Simulation summary

With PBEsol, we obtain for Al2In2N3Sb [C2, #5] a cell volume per atom of 16.1 Å3/atom. Calculations on Nb3Ni2 [I4/mmm, #139] with MACE-MPA-0 (machine-learned potential) (remark: without LO-TO splitting) yield a highest phonon wavenumber at q = 0 (without LO–TO splitting) of 212 cm-1. With PET-OMat-S (machine-learned potential), we obtain for KORb [R-3m, #166] (remark: doubtful: it relaxed to a cell whose proportions differ from the given one's by over 8%) a Voigt–Reuss–Hill shear modulus of 8.06 GPa, a Young's modulus (Voigt–Reuss–Hill average) of 20.58 GPa, a C11 of 38.52 GPa, a C12 of 12.84 GPa, a C13 of 15.91 GPa and a C33 of 12.52 GPa. Calculations on Al2As3Ga [P3m1, #156] (+2.4% equibiaxial strain in (11-20)) with HSE06 yield a calculated VBM–CBM gap of 1.58 eV. With r2SCAN, we obtain for As4In5Sb [I-4m2, #119] (+1.6% strain applied along the [001] axis) a ⟨ε⊥⟩ of -0.552 %. With AM05, we obtain for LaPdSi [P-6m2, #187] (+1.2% strain applied along the [1-100] axis) a cell volume per atom of 21.7 Å3/atom. Calculations on CaNa2S2 [P-3m1, #164] with HSE06+BSE yield a refractive index at 589 nm including excitonic effects of 2.284. With r2SCAN, we obtain for CuIrS4Si [Imma, #74] an electron effective mass m* of 0.43 m_e. With r2SCAN, we obtain for AgAlCo2 [P3m1, #156] (-1% strain applied along the [1-100] axis) a cell volume per atom of 13.4 Å3/atom. With MACE-MPA-0+D3(BJ) (machine-learned potential), we obtain for Ba2BrCIN2 [Cm, #8] (pressure: 3 GPa) (remark: doubtful: it relaxed to a cell whose proportions differ from the given one's by over 8%) a cell volume per atom of 26.2 Å3/atom. Calculations on Ag3CaGa2 [Cmmm, #65] (-1% equibiaxial strain in (001)) with r2SCAN yield a DOS within ~0.2 eV of EF of 0.317 states/eV per atom, an elastic strain energy of 1.686 meV atom⁻¹ and an average in-plane stress (tensile positive) of -1.435 GPa. With r2SCAN, we obtain for Bi2KLi2Rb3 [Pm, #6] (remark: doubtful) an orientationally averaged effective hole mass (harmonic average) of 2.319 m_e. Calculations on CaCuSiY [F-43m, #216] with r2SCAN yield a DOS within ~0.2 eV of EF of 0.395 states/eV per atom, a mean Fermi velocity ⟨vF⟩ of 4.717 10⁵ m/s, an unscreened plasma energy averaged over polarisation directions of 3.713 eV and a (ρλ)_avg over directions of 21.57 10⁻¹⁶ Ω m². Calculations on Mn2Co3Tl [Cmmm] with HISS (remark: doubtful: it relaxed to a cell whose proportions differ from the given one's by over 8%) yield a DOS within ~0.2 eV of EF of 0.228 states/eV per atom, a spin polarization near EF of 7.67 % and a largest local magnetic moment (spin contribution) of 4.327 μB. Calculations on Cs4ZnP2 [R-3m] (+1.6% biaxial strain in the (0001) plane, other dimensions held) with PBEsol yield an elastic strain energy of 2.233 meV atom⁻¹ and an average in-plane stress (tensile positive) of 0.525 GPa. With PBEsol, we obtain for LiNaNb2O4 [P-3m1, #164] (1:1 superlattice) a bulk elastic modulus of 162 GPa. Calculations on AlAsCdS [R3m, #160] with PBEsol yield an electron effective mass m* of 0.12 m_e. Calculations on Fe3PdO [Pm-3m] (on the lattice of Fe3PdN) with MS-PBEl yield a calculated VBM–CBM gap of 0.00 eV. With B1WC, we obtain for herzenbergite (SSn) (-1.2% equibiaxial strain in (010)) a calculated minimum direct band gap of 1.758 eV. Experimentally, unstrained SSn (orthorhombic, Pnma) has a smallest direct gap of 1.3 eV (bulk). With MACE-MPA-0 (machine-learned potential), we obtain for Pt2Si3Ge [Pm] a Voigt–Reuss–Hill shear modulus of 54.14 GPa, a Young's modulus (Voigt–Reuss–Hill average) of 145.3 GPa, a highest phonon frequency at q = 0 for the cell used in the calculation of 395.2 cm-1, a VRH Poisson's ratio of 0.342, a polycrystalline longitudinal sound velocity of 4.991 km/s and a vt (polycrystal) of 2.447 km/s. With r2SCAN, we obtain for Hf2InMo [P4/mmm, #123] (pressure: 2 GPa) a softest optical mode frequency at q = 0 (negative if unstable) of 93.61 cm-1. Calculations on FeHfSb2 [P-3m1, #164] with SevenNet-0 (machine-learned potential) (remark: doubtful: it relaxed to a cell whose proportions differ from the given one's by over 8%) yield a highest phonon frequency at q = 0 for the cell used in the calculation of 213.2 cm-1. With r2SCAN, we obtain for chalcopyrite As2CdSi a cell volume per atom of 24.0 Å3/atom. With HSE06, we obtain for La2InGe3Al4 [Amm2] (remark: without LO-TO splitting) a highest phonon wavenumber at q = 0 (without LO–TO splitting) of 302 cm-1.